DFT results

1. chromium rhodium fluoride CrRhF6 (No. 148), temperature: 300, mass of: Rh, mass: 27.0: Boltzmann equation in the hybrid HSE06, with Rh's mass set to 27 (remark: without scattering by spins) HSE06 phonon thermal conductivity in the b direction at 300 K from Boltzmann transport theory with one element's mass artificially altered 16.06 W/(m K), c-axis κL at 300 K (HSE06, phonon BTE, one element's mass modified) 25.28 W/(m K)